Simulation summary

## lanthanum in place of silicon close to where SiO₂ meets the polar surfaces of the 4H polytype of SiC, 4H-SiC(000-1)/SiO₂, C face, interface 2, 0.9 Å inside the SiC, site coordination 4 C
hybrid DFT (HSE06) results
remark: one site in one model; includes a wider rearrangement of the stack
defect level (0/-1) above EV of a-SiO₂: 4.20 eV
separation between the amorphous SiO₂ conduction-band edge and the 0/-1 trap level, EC − Et: 3.27 eV